When the neutral V_O defect in rhombohedral Sr₆CdHf(BO₃)₆ (#148) is calculated with r²SCAN, the vacancy-induced change in total magnetic moment is 0.00 μ_B.